formula & symmetry & case & functional & remark & result \\
\hline
monoclinic ZrO2 & P21/c & Fe on Zr's site, charge +2, spin 3, about C1 symmetry, nucleus: Fe with 6 O at 1.80 to 2.21 Å, part of the defect and with the most spin & PBEsol on HSE06 geometries & not a gapped ground state in this method & integrated spin magnetization in the atom's Voronoi volume 3.199 electrons \\
*BH$_{2}$N(C(CH$_{3}$)(NCH$_{3}$))(CH$_{3}$) → *Me-amd + *BH$_{2}$ over Ru(10-11) & - & Me-amd: N,N'-dimethylacetamidinate & optB88-vdW//rev-vdW-DF2 & not checked against measurements & reaction energy with each species adsorbed separately 0.02 eV \\
theta-Al$_{2}$O$_{3}$ & C2/m & complex formed by hydrogen in an interstitial position and hydrogen in an interstitial position, in its lowest form at each charge & DD-r²SCAN & the pair may not be bound; not checked against measurements & algebraically smallest eigenvalue of P$_{ij}$, the elastic dipole tensor, in the +2 charge state with E$_{F}$ at the valence-band edge (positive if the crystal expands) -1.2 eV; elastic dipole P$_{mid}$ (intermediate eigenvalue, positive for outward expansion of the crystal), charge +2, E$_{F}$ = VBM 8.4 eV; most positive principal value of the elastic dipole tensor for charge state +2, Fermi level pinned at the VBM (positive for an expansive defect) 13.5 eV \\
a free-standing (111) film of 5 cation layers cut from monoclinic (P21/c) HfO2 & - & with 1 HCl taken up on each face per 49 Å² cell & one-shot HSE06 on r²SCAN+rVV10 orbitals and geometries & not checked against measurements; sensitive to the arrangement of H; the k-mesh can miss a band edge & energy from the valence band maximum to the vacuum level (average of both surfaces) 8.48 eV; mean electron affinity of the two faces 2.91 eV; calculated energy band gap (counting any surface states) 5.57 eV \\
3-atom molybdenum nucleus on the clean RuO$_{2}$(110) surface & - & lowest form found, unreacted with the surface & GGA-PBEsol & the same calculation in r2SCAN+rVV10 missed its lab check; includes a change of the slab's own moment; rests on an intact structure that is metastable against reacting with the surface; the slab's magnetism may be an artefact & average adatom–adatom binding energy per atom of the cluster, isolated-adatom reference (positive = attractive) 0.92 eV \\
diamond cubic Si & Fd-3m & calcium in an interstitial position, charge +1, spin 1/2, about C3v symmetry, nucleus: Si with 4 Si at 2.36 Å, 7.07 Å from the atom with the most spin, mean of 3 alike & HSE & probably depends on the cell's size; the isotropic part lacks core polarization & isotropic part of the ²⁹Si hyperfine tensor -15.1 MHz; A$_{dip}$(²⁹Si) (A∥ = A$_{iso}$ + 2A_dip) -0.13 MHz \\
Ca$_{2}$HfO$_{4}$ & Pbca & - & LDA & this method missed its lab check & calculated energy band gap 4.33 eV \\
AlN(0001), with NH2 on three in four of the top Al atoms and NH3 on the rest, carrying the product of N-H* + Ru(EtCp)2 → N-Ru(EtCp)* + EtCpH & - & reaction Ru(EtCp)* + H2 → RuH* + EtCpH, 1.00 nm² cell & r²SCAN+rVV10 & not checked against measurements; the polar slab has an unscreened field; the precursor's own reaction is doubtful; the reference surface relaxed to a lower form & ΔE$_{rxn}$ (separated reactants → adsorbed products) 0.96 eV \\
Br_S defect in a free-standing 2H-MoS$_{2}$ monolayer & - & - & HSE & not checked against measurements & E$_{f}$^0 referenced to solid bromine and α-sulfur 1.75 eV \\
dissociative electron attachment to gas-phase Sc(NCO)$_{3}$ producing Sc(NCO)$_{2}$⁻ and NCO & - & - & r²SCAN-D4//ωB97X-D3(BJ) & not checked against measurements & thermodynamic threshold (T = 0 K) 3.76 eV \\
bare (110) face of molybdenum & - & reaction MoO2Br2 → MoO2Br* + Br* at a full inhibitor layer of bis(dimethylamino)dimethylsilane (bound by SiMe2(NMe2)2 → SiC6H17N2* + ½ H2; 2.0 per nm²), 1.54 nm² cell, gas at 10 Pa & transition-state theory on r²SCAN+rVV10 & not checked against measurements; from a constrained structure, not a true saddle; the inhibitors move aside, over an unknown barrier; the rate leaves out the wait in a deeper state, so may be far too fast; the top may be a constrained point on the way into the layer; with estimated vibrations & lg(k$_{rev}$/s⁻¹), T = 400 °C -12.7; base-10 logarithm of the reactive sticking coefficient, 400 °C 0.0 \\
pyrite-type PdSb$_{2}$ & - & r2SCAN structure & r²SCAN + Boltzmann transport with a constant relaxation time & this method missed its lab check on Hall coefficients for a constant mean free path & ordinary low-field Hall coefficient R$_{H}$ at 295 K (negative for electrons) 0.197 ×10⁻¹⁰ m³/C \\
hydroxylated α-cristobalite SiO$_{2}$(101) (single silanols, 4.9 OH/nm²) & - & O atom (in C4H13N2OSn; bonded to H and Sn; accepting an H bond from O, donating an H bond to O) of the adsorbed product of the step O-Sn(NMe2)3* + H2O → O-Sn(NMe2)2(OH)* + HNMe2 (earlier: Sn(NMe2)4 binds at O-H and loses NMe2 as HNMe2), coverage 0.61 per nm² & HSE06 ΔSCF on r²SCAN+rVV10 geometries & its lab check passed, but had no case like this; the product may have lower forms & O 1s binding energy (referenced to the vacuum level of the adsorbate-free surface, calibrated to one measured line) 537.75 eV; binding energy offset of the oxygen 1s photoemission peak from the substrate's own peak -0.20 eV \\
amorphous oxide with a metal composition of In:Ga:Zn = 10:1:1 & - & Ga atom (bonded to 5 O; 3.23 Å from the defect) at interstitial H (charge -1; as H on metal; nearest metals In at 1.8 Å, In at 2.0 Å, Ga at 3.2 Å, In at 3.3 Å and Zn at 3.5 Å) & HSE06 on r²SCAN geometries & such values missed their lab check; a learned potential made the glass; usually not the lowest form at this charge & ⁷¹Ga QCC (C_Q) -21.6 MHz \\
gas-phase reaction Ga(tfac) → Ga + tfac & - & tfac: trifluoroacetylacetonato & r²SCAN-D4//PBE0-D3(BJ) & not checked against measurements & bond dissociation energy at 298 K (as an enthalpy) 426.6 kJ mol⁻¹ \\
gas-phase dissociation GeH2MeCl⁻ → GeHMeCl + H⁻ & - & - & ωB97M-V//ωB97X-D3(BJ) & not checked against measurements; the ion is at best metastable; a dipole-bound anion wouldn't show in this basis & dissociation energy at 0 K 2.71 eV \\
2×1-reconstructed, hydrogen-passivated silicon (001) surface under −3.0% epitaxial strain & - & neutral Sb atom on Si's site, 2.22 nm² cell & r²SCAN+rVV10 & a state is metallic, and so sensitive to the k-mesh & mean length of the Sb atom's bonds to the host (in the top atomic layer) 2.57 Å; mean length of the Sb atom's bonds to the host (in the second atomic layer) 2.55 Å; mean length of the Sb atom's bonds to the host (in the third atomic layer (between the dimer rows)) 2.55 Å; mean length of the Sb atom's bonds to the host (in the third atomic layer (under a dimer row)) 2.54 Å; mean length of the Sb atom's bonds to the host (in the fourth atomic layer (between the dimer rows)) 2.55 Å; mean length of the Sb atom's bonds to the host (in the fourth atomic layer (under a dimer row)) 2.51 Å \\
interstitial B at the metastable form of the Σ5 (310)[001] symmetric tilt grain boundary in θ-CuAl2 & - & one solute atom per 0.91 nm² & RPBE & not checked against measurements & free-surface minus interface segregation energy per solute atom (Rice-Wang, negative = embrittling), with the most stable site on either fracture surface 0.14 eV \\
underdense amorphous InGaZnO$_{4}$ of density 5.53 g/cm³ & - & O atom (bonded to 2 In, 1 Ga and 1 Zn; 2.50 Å from the defect) at an O vacancy holding two H (charge +2; as one H on metal and a hydroxyl; the missing O was bonded to 4 In; nearest metals In at 2.3 Å, In at 2.3 Å, In at 2.3 Å, In at 2.6 Å and Ga at 3.6 Å) & LAK on r²SCAN geometries & such values missed their lab check; a learned potential made the glass & C_Q (e²qQ/h) of ¹⁷O 3.02 MHz \\
copper–selenium neutral-atom pair in isolation & - & lowest electronic state found, spin-unrestricted & scalar-relativistic r²SCAN & - & N↑ − N↓ at 1.2 Å separation 1; N↑ − N↓ at 1.3 Å separation 1; N↑ − N↓ at 1.4 Å separation 1; N↑ − N↓ at 1.5 Å separation 1; N↑ − N↓ at 1.6 Å separation 1; N↑ − N↓ at 1.8 Å separation 1 \\
gallium zinc oxide (amorphous, 1 Ga per 5 Zn) & - & Zn atom (with a share of the trapped electrons; neighbours O at 1.91, 2.05 and 2.37 Å; nearest metal Zn at 2.50 Å; 2.4 Å from the defect) at interstitial H (charge -1; as a hydroxyl; nearest metals Zn at 2.3 Å, Zn at 2.4 Å, Ga at 2.5 Å, Zn at 2.5 Å and Zn at 2.6 Å) & HSE06 on r²SCAN geometries & such values missed their lab check; a learned potential made the glass; it may ionize in a larger cell; metals trap two of the electrons, and in HSE06 such forms are almost never as stable as charge +1; includes a lasting rearrangement of the glass; the sign means little, as η is near 1 & C_Q (e²qQ/h) of ⁶⁷Zn -33.6 MHz; η$_{Q}$ 0.86 \\
bare (111) face of platinum & - & HfCl4 adsorbed on a full inhibitor layer of 3-hexyne (bound by hexyne → C6H9* + ½ H2; 3.0 per nm²), less one molecule per cell,, 1.67 nm² cell, gas at 10 Pa & transition-state theory on optB88-vdW//r²SCAN+rVV10 & not checked against measurements; with estimated vibrations & log₁₀ of the equilibrium fractional surface coverage of the undissociated molecule at 250 °C, reactions excluded -2.0 \\
Ag & Fm-3m & Al_Ag at the ISF on the (111) plane & r²SCAN (VASP) & - & defect relaxation volume away from the fault, in the bulk-like region -2.3 Å3 \\
decomposition of SiClI$_{2}$* into SiClI* and I* over Si/Ti-terminated TiSi$_{2}$(131) in the C54 phase (lattice constants ordered a < b < c) & - & - & rev-vdW-DF2 & not checked against measurements & reaction energy with each species adsorbed separately -1.11 eV \\
indium zinc oxide (amorphous, 1 In per 3 Zn) & - & Zn atom (neighbours O at 1.93, 1.94, 2.00 and 2.04 Å; nearest metal Zn at 2.99 Å; 4.14 Å from the defect) at an O vacancy holding two H (charge +1; as two H on metals; the missing O was bonded to 4 Zn; nearest metals Zn at 1.7 Å, Zn at 2.0 Å, Zn at 2.5 Å, Zn at 3.2 Å and Zn at 3.5 Å) & LAK on r²SCAN geometries & a learned potential made the glass; the structure isn't a minimum in HSE06; this form is never the stable one in HSE06 & local s spin magnetization inside the PAW sphere -0.003 electrons; p-projected spin density integrated over the atomic PAW sphere 0.000 electrons; d-orbital spin population in the atom's PAW sphere 0.017 electrons \\
t-ZrO$_{2}$:Ga (P42/nmc) with 12.5% Ga on the cation sublattice and 3.12% charge-compensating V_O on the O sublattice & - & clamped to the polar phase's (111) plane at -2% biaxial strain, in its own lowest orientation, one quasi-random Zr28Ga4O62 cell & r²SCAN & not checked against measurements; the tetragonal cell is distorted, and is tetragonal only on average & orientationally averaged ε$_{∞}$ 4.90 \\
interstitial H in amorphous In-Ga-Zn oxide (In:Ga:Zn = 2:3:1) & - & 174-atom sample no. 6, Fermi level at the conduction band minimum, against ½H2 & r²SCAN & a learned potential made the glass; not checked against measurements; includes a lasting rearrangement of the glass & formation energy E$_{f}$ at the most favorable site for OH with two neighboring trapped electrons at charge -1 -0.28 eV \\
gaseous Sr(iPr-fmd)2 & - & iPr-fmd: N,N'-diisopropylformamidinato & PBE0-D3(BJ) & - & dipole moment 0.01 D; HOMO level -5.48 eV; calculated energy difference between the LUMO and the HOMO 4.93 eV; ZPE 1128.5 kJ mol⁻¹; standard molar entropy at 298 K 715 J/(mol K); harmonic vibrational frequency of the most intense IR band 1615 cm^-1 \\
3C-SiC & F-43m & cadmium at the silicon position & r²SCAN with HSE06 band edges & - & E(0/-) - E$_{VBM}$ 1.26 eV; E$_{CBM}$ - E(0/-) 0.97 eV; E(-/2-) - E$_{VBM}$ 1.70 eV; E$_{CBM}$ - E(-/2-) 0.52 eV \\
near-interfacial H_i defect in an a-HfO$_{2}$/a-SiO$_{2}$ stack & - & 3.8 Å into the amorphous HfO2 from interface 1, bonded to 1 O at charge +1, bonded to 3 Hf at charge -1 & HSE & one site in one model; this method missed its lab check; includes rebonding & mass-weighted structural difference between the equilibrium geometries in charge states +1 and -1 7.8 amu^½ Å \\
indium gallium oxide (amorphous, 1 In per 1 Ga) & - & O atom (neighbours In at 2.04 Å (which has 6 O), In at 2.14 Å (5 O), In at 2.15 Å (7 O); 3.4 Å from the defect) at an O vacancy (charge 0; the missing O was bonded to 1 In and 2 Ga; nearest metals Ga at 1.4 Å, Ga at 1.6 Å, In at 2.6 Å, In at 3.8 Å and In at 3.9 Å) & LAK on r²SCAN geometries & such values missed their lab check; a learned potential made the glass; the sign means little, as η is near 1 & C_Q (e²qQ/h) of ¹⁷O 2.20 MHz; η$_{Q}$ 0.95 \\
gaseous Ir(OH) & - & name: hydroxoiridium & B2GP-PLYP-D3(BJ)//ωB97X-D3(BJ) & not checked against measurements; not a one-electron transition, so may not be a spectrum's first strong band & vertical IP 8.77 eV \\